First-principles data

Ca2MoO5 (C2), 600 K by r2SCAN → frequency below which heat is carried (50%) 64 cm-1, frequency below which heat is carried (90%) 426 cm-1
K2Ti(IO3)6 (R-3), 300 K by r2SCAN → frequency below which heat is carried (50%) 38 cm-1, frequency below which heat is carried (90%) 210 cm-1
Cs2Hg3Ge2S8 (P-1), 300 K by r2SCAN+rVV10 → frequency below which heat is carried (50%) 19 cm-1, frequency below which heat is carried (90%) 64 cm-1
BaGaAlTe4 (P4/nbm), 600 K by r2SCAN+rVV10 → frequency below which heat is carried (50%) 27 cm-1, frequency below which heat is carried (90%) 81 cm-1
Rb3TaS4 (Pnma), 300 K by r2SCAN+rVV10 → frequency below which heat is carried (50%) 25 cm-1, frequency below which heat is carried (90%) 80 cm-1
Ca4SbNTe (Cmcm), 300 K by r2SCAN+rVV10 → frequency below which heat is carried (50%) 48 cm-1, frequency below which heat is carried (90%) 173 cm-1
double perovskite LiNd2OsO6, 600 K by r2SCAN → frequency below which heat is carried (50%) 52 cm-1, frequency below which heat is carried (90%) 138 cm-1
monoclinic YAM, 600 K by r2SCAN → frequency below which heat is carried (50%) 47 cm-1, frequency below which heat is carried (90%) 180 cm-1
Ba3SrS4 (Cmmm), 300 K by r2SCAN+rVV10 → frequency below which heat is carried (50%) 36 cm-1, frequency below which heat is carried (90%) 96 cm-1
Y(SeO3)F (P21/c), at 600 K by r2SCAN → frequency below which heat is carried (50%) 57 cm-1, frequency below which heat is carried (90%) 243 cm-1
InGa3N4 (P3m1), at 300 K by r2SCAN → frequency below which heat is carried (50%) 99 cm-1, frequency below which heat is carried (90%) 197 cm-1
SrGeWO6 (P312), 300 K by r2SCAN → frequency below which heat is carried (50%) 51 cm-1, frequency below which heat is carried (90%) 137 cm-1